DFT results

## volume diffusion of O in fcc Au
RPBE results
remark: the same calculation in r2SCAN missed its lab check
E_mig (interstitial O): 0.51 eV

## O diffusion along the Σ27 (115)[1-10] symmetric tilt grain boundary in fcc Cu
RPBE results
remark: the same calculation in r2SCAN missed its lab check
diffusion barrier of interstitial O along [1-10]: 0.29 eV
diffusion barrier of interstitial O along [55-2]: 1.06 eV

## O diffusion along the Σ5 (001) twist grain boundary in bcc Mo
PBEsol results
remark: the same calculation in r2SCAN missed its lab check
diffusion barrier of interstitial O along [310]: 1.02 eV
diffusion barrier of interstitial O along [-130]: 1.02 eV